With r2SCAN+rVV10, we obtain for Mg27Te16Se7S4 (R3m) a bulk modulus of 44 GPa.
With r2SCAN meta-GGA, we obtain for Hf13Y10N24 (P-3m1) a bulk modulus of 222 GPa.
With r2SCAN meta-GGA, we obtain for Ti3Ga2N2 (I4/mmm) a bulk modulus of 172 GPa.
Calculations on BiSnRh3 (P-6m2) with r2SCAN+rVV10 yield a bulk modulus of 163 GPa.
Calculations on Sn3Ni4Zr3 (I-4m2) with r2SCAN meta-GGA yield a bulk modulus of 140 GPa.
With r2SCAN meta-GGA, we obtain for SnV2O6 (P-31m) a bulk modulus of 225 GPa.
Calculations on Al3Hg2Cu3Te8 (P-4) with r2SCAN meta-GGA yield a bulk modulus of 51 GPa.
With r2SCAN meta-GGA, we obtain for MgCrO4 (P63mc) a bulk modulus of 88 GPa.